{"formula": "SrBiO₂Br", "sg": "#11", "case": "antimony substituting for bismuth (Sb(Bi)), site fraction 1/6", "xc": "HISS", "calculated max. energy gap near E_F [eV]": 4.809, "calculated highest occupied to lowest unoccupied eigenvalue gap [eV]": 4.809}
{"formula": "W₂Se₃Te", "sg": "#25", "case": "chlorine substituting for tellurium (Cl(Te)), site fraction 1/4", "xc": "LDA", "calculated max. energy gap near E_F [eV]": 0.681, "calculated highest occupied to lowest unoccupied eigenvalue gap [eV]": 0.000}
{"formula": "KPbP", "sg": "#186", "case": "neutral potassium antisite on the lead site (K(Pb)), 24 atoms per supercell", "xc": "DD-r²SCANH", "remark": "doubtful: a hybrid seldom loses a moment, so this one has probably kept a false state from its start", "calculated max. energy gap near E_F [eV]": 0.788, "calculated highest occupied to lowest unoccupied eigenvalue gap [eV]": 0.000, "total spin magnetic moment of the cell [Bohr magnetons]": 0.000, "highest spin moment of any atom [Bohr magnetons]": 0.000}
{"formula": "Hf₂ZrS₄Se₂", "case": "neutral vacancy on the zirconium sublattice (V(Zr)) in a sheet, 36 atoms per supercell", "xc": "r²SCAN", "remark": "doubtful: the moment doesn't fit the electron count, so bands are partly filled on this k-mesh", "calculated max. energy gap near E_F [eV]": 1.213, "calculated highest occupied to lowest unoccupied eigenvalue gap [eV]": 0.000}
{"formula": "wurtzite zinc oxide", "case": "selenium substituting for oxygen (Se(O)), site fraction 1/24", "xc": "r²SCAN", "calculated max. energy gap near E_F [eV]": 1.165, "calculated highest occupied to lowest unoccupied eigenvalue gap [eV]": 1.165, "experiment": "undoped ZnO (hexagonal, P63mc): band gap = 3.3 eV"}
{"formula": "Cs₂PaF₇", "sg": "#15", "case": "neutral lithium interstitial (Liᵢ), 40 atoms per supercell", "xc": "HSE", "calculated max. energy gap near E_F [eV]": 5.756, "calculated highest occupied to lowest unoccupied eigenvalue gap [eV]": 0.226, "total spin magnetic moment of the cell [Bohr magnetons]": 1, "highest spin moment of any atom [Bohr magnetons]": 0.630}
{"formula": "Na₂AcBiSe₄", "sg": "#10", "case": "hafnium substituting for actinium (Hf(Ac)), site fraction 1/4", "xc": "optB86b-vdW", "calculated max. energy gap near E_F [eV]": 1.465, "calculated highest occupied to lowest unoccupied eigenvalue gap [eV]": 0.000}
{"formula": "Zr3S2Se4", "case": "neutral Se vacancy (site 2 of 2) in a sheet, 27-atom cell", "xc": "rev-vdW-DF2", "calculated max. energy gap near E_F [eV]": 1.048, "calculated highest occupied to lowest unoccupied eigenvalue gap [eV]": 0.000}
{"formula": "actinium oxide", "sg": "#164", "case": "neutral oxygen self-interstitial (Oᵢ), 30 atoms per supercell", "xc": "DSH", "calculated max. energy gap near E_F [eV]": 6.097, "calculated highest occupied to lowest unoccupied eigenvalue gap [eV]": 6.097}
{"formula": "GeHfO₃", "sg": "#160", "case": "vanadium substituting for hafnium, site fraction 1/9", "xc": "B3LYP", "remark": "doubtful", "calculated max. energy gap near E_F [eV]": 3.054}
{"formula": "Li₂CrO₂F", "sg": "#164", "case": "cobalt substituting for lithium (Co(Li)), site fraction 1/8", "xc": "r²SCAN+rVV10", "remark": "not the ground state", "calculated max. energy gap near E_F [eV]": 1.248, "calculated highest occupied to lowest unoccupied eigenvalue gap [eV]": 1.248}
{"formula": "Ga₄As₃Bi", "sg": "#215", "case": "tin substituting for bismuth (Sn(Bi)), site fraction 1/4", "xc": "HSE", "calculated max. energy gap near E_F [eV]": 0.234, "calculated highest occupied to lowest unoccupied eigenvalue gap [eV]": 0.000}
{"formula": "In₇GaAs₈", "sg": "#3", "case": "germanium substituting for arsenic (Ge(As)) (site 4 of 4), site fraction 1/16", "xc": "HSE", "calculated max. energy gap near E_F [eV]": 0.327, "calculated highest occupied to lowest unoccupied eigenvalue gap [eV]": 0.000}
{"formula": "Na₆OTe₂", "sg": "#164", "xc": "HSE", "calculated max. energy gap near E_F [eV]": 2.250, "calculated highest occupied to lowest unoccupied eigenvalue gap [eV]": 2.250}
{"formula": "ZnS", "sg": "P3m1", "case": "Sn substituting for S (site 8 of 8), 4.17% Sn", "xc": "WC", "calculated max. energy gap near E_F [eV]": 0.847, "experiment": "undoped ZnS (phase not stated): band gap = 3.6 eV (bulk)"}
{"formula": "ZnGa2GeO6", "sg": "P-3m1", "case": "S substituting for O (next to 3 Ga), 1 in 24", "xc": "PBE0", "calculated max. energy gap near E_F [eV]": 1.955, "calculated highest occupied to lowest unoccupied eigenvalue gap [eV]": 1.955}